First-principles data

orthorhombic TaGaBa4O8 (#65), Rb incorporated on the Ba sublattice (site 1 of 2), 8.33% Rb doping by r2SCAN+D3(BJ)-ATM → net spin moment of the cell 1 μB, largest spin moment on one atom 0.226 μB
FrLiZnPo2 (I-4m2), Bi substituting for Po, 1 in 10 by r2SCAN meta-GGA → net spin moment of the cell 1 μB, largest spin moment on one atom 0.312 μB